Simulation summary

Task: estimate the r2SCANh result for AuRb₃K₂O₂Te (Pmm2).
Answer: ΔE_mix vs. P4/mmm K₅AuO₂Te and P4/mmm Rb₅AuO₂Te 8.783 meV atom⁻¹

Q: What does r2SCAN+rVV10 give for KRb4AuO2Te (P4/mmm) (remark: doubtful: it includes the strain energy of another functional's geometry)?
A: The ΔE_mix vs. P4/mmm K₅AuO₂Te and P4/mmm Rb₅AuO₂Te is 6.679 meV atom⁻¹.